crystal  symmetry  case  method  remark  e²Qq/h for ¹⁰¹Ru [MHz]
monoclinic HfO2  P21/c  Ru on Hf's site, charge +1, spin 3/2, about C1 symmetry, nucleus: Ru with 6 O at 1.87 to 2.06 Å, part of the defect and with the most spin  r2SCAN on HSE06 geometries  not checked against measurements  54.7